Within r2SCAN with half a core hole, an O atom (neighbours Ga at 1.80 Å (which has 4 O), Zn at 1.95 Å (4 O), Ga at 1.95 Å (5 O)) in low-density a-InGaZnO4 (ρ = 5.24 g/cm³) (defect-free, quenched sample 2, 1 eV broadening, energy scale calibrated to ZnO's measured peak) (remark: not checked against measurements; a learned potential made the glass) is found to have a peak cross-section of the O K-edge absorption (the only peak) of 1.41 Mb.